First-principles data

Within r²SCAN, a two-dimensional crystal of TiSSe (remark: doubtful) is found to have a density of states within about 0.4 eV of the Fermi level of 0.175 states/eV per atom.
Al7P2As5 in R3m was studied in r²SCAN, where its lattice constant a equals 3.975 Å and its lattice constant c equals 68.12 Å.
Within r²SCAN, P replacing C (PC) (4-fold site) in SnSi₂C₃ in Imm2, no. 44 (sublattice concentration 1/15) (remark: doubtful: it includes the strain energy of another functional's geometry) is found to have a substitution energy of 1.90 eV.
A sheet of InGaSe2 was studied in revTPSS, where its hole mass (harmonic mean over directions) equals 2.726 m_e.
Within MACE-MPA-0 (machine-learned potential), Cu₂Ga₂InAlO₈ in Pm, no. 6 is found to have a transverse speed of sound in a polycrystal of 2.699 km/s and an elastic Debye temperature of 405.0 K.
C replacing As (CAs) (4-fold site) in Cd₄RbAs₃ in R3̄m, no. 166 (with 8.33% carbon) was studied in revPBE+D3(BJ), where its density of states within about 0.4 eV of the Fermi level equals 0.136 states/eV per atom.
CoMo₃B₃ in Cmcm, no. 63 was studied in GGA-PBEsol, where its volume equals 10.1 Å³/atom.
Within HSE, GaScS₃ in P3m1, no. 156 is found to have a calculated smallest direct gap of 2.330 eV.
Within GGA-PBEsol, CrAu4 in I4/m is found to have a net moment of 0.77 μB/atom.
A neutral In monovacancy (VIn) (site 2 of 2) in AlIn₂Sc₂N₅ in R3m, no. 160 (40-atom supercell, elemental reference states) was studied in GGA-PBEsol, where its defect formation energy equals 4.50 eV.
wurtzite boron monophosphide was studied in GGA-PBEsol (remark: doubtful), where its mean electronic relative permittivity equals 9.260 and its long-wavelength refractive index (mean over directions) equals 3.043. Experiment gives BP (F-43m) an electronic permittivity of 7.8 (300 K) and a refractive index of 3.34 (at 458 nm, 298 K, Brewster angle).
Ta₂PbSiC₂Ge₂ in P2, no. 3 was studied in PET-MAD-S 1.6 (machine-learned potential), where its elastic Debye temperature equals 220.8 K.